DFT results

compound & system & theory & remark & lower bound on the orders of magnitude by which uptake is faster on Cu(111) than on SiOCH at 150 °C & lower bound on the orders of magnitude by which uptake is faster on Cu(111) than on SiOCH at 250 °C & lower bound on the orders of magnitude by which uptake is faster on Cu(111) than on SiOCH at 350 °C & upper limit of log10 of the uptake rate on Cu(111) over that on SiOCH at 150 °C & upper limit of log10 of the uptake rate on Cu(111) over that on SiOCH at 250 °C & upper limit of log10 of the uptake rate on Cu(111) over that on SiOCH at 350 °C \\
\hline
clean Cu(111) vs. methylated amorphous SiO2 as a proxy for SiOCH, with Si-CH3 and OH densities of 2.8 and 1.4 nm⁻² & initial uptake of bis(ethylcyclopentadienyl)ruthenium with no inhibitor, precursor at 10 Pa & transition-state theory on rev-vdW-DF2//r2SCAN+rVV10 (no better than guessing on published processes) & this method missed its lab check on sticking probabilities; first steps on ideal surfaces, not a film's selectivity; one patch of a glass that a learned potential made; the limits are for a further step that takes 1 s or no time; the slab may have a lower form; this approach missed its lab check on selectivity; uptake on Cu(111) may be too high; uptake on SiOCH may be too high & 12.1 & 11.2 & 8.9 & 17.2 & 13.0 & 10.4 \\